formula & symmetry & theory & result \\
\hline
NiSi9 & P-3 & r²SCAN & net moment 0.00 μB per atom \\
MoSr$_2$OS$_3$ & P1 & r²SCAN & density 4.26 g/cm³; energy above competing phases 116 meV/atom; cohesive energy 4.97 eV/atom; states at Fermi level 0.07 per eV per atom \\
Rh$_4$NiY$_2$B$_4$ & Fmmm & r²SCAN & shear modulus 99 GPa; Young's modulus 251 GPa \\
Sc$_2$AuBiO$_6$ & Ibca & r²SCAN+rVV10 & net moment 0.00 μB per atom \\